DFT results

crystal & symmetry & case & functional & result \\
\hline
padmaite (BiPdSe) & - & gap: HSE06 & PBEsol, with independent particles & thickness for OD 3 at 193 nm 61 nm; 193 nm refractive index (RI) of the film 1.51; imaginary refractive index k of the film at 193 nm 1.79 \\
Li4Mn3Fe3Sb2O16 & P1 & - & r2SCAN+U, with HSE06's ε∞ & wavenumber of the highest vibrational mode at the Brillouin zone center with TO–LO splitting 751 cm-1; maximum principal refractive index n$_{max}$ 2.13 \\
CuIn$_3$Na$_2$ & Cm & - & r2SCAN, with independent particles & imaginary refractive index k of the film at 248 nm 2.02; 248 nm refractive index (RI) of the film 0.63 \\
Ni$_2$Si$_2$Zn & P$\bar{3}$m1 & - & r2SCAN, quasi-harmonic to first order & mean linear thermal expansion coefficient at 300 K from r2SCAN 11.5 10⁻⁶/K; linear thermal expansivity α averaged from 300 K to 1000 K using the r2SCAN meta-GGA 12.4 10⁻⁶/K; Grüneisen γ (300 K, r²SCAN) 1.88; isochoric temperature derivative of pressure at 300 K from r2SCAN 5.59 MPa/K \\